{"formula": "monoclinic Cu₁₇Te₃S₁₀", "sg": "C2", "case": "element: Cu, temperature: 600, vacancies: 0", "xc": "PET-MAD corrected by r2SCAN, by classical dynamics", "base-10 logarithm of the tracer self-diffusion coefficient of copper at 600 K with no defects introduced (value or upper bound) [log₁₀ of cm²/s]": -5.47, "activation energy for Cu diffusion in the perfect crystal from MD with a DFT-corrected potential [eV]": 0.22}